First-principles data

We ran r2SCAN on Ta2Ni9Sn [#123] (remark: metallic, and in good metals electrons carry most of the heat) and found that its Pugh's ductility index (B/G) is 2.46, its longitudinal elastic wave velocity (v_l) is 5.37 km/s, its shear wave velocity is 2.76 km/s, its average sound speed v_avg is 3.09 km/s, its Debye temperature T_D is 399 K and its amorphous limit of the lattice thermal conductivity is 1.1 W m⁻¹ K⁻¹.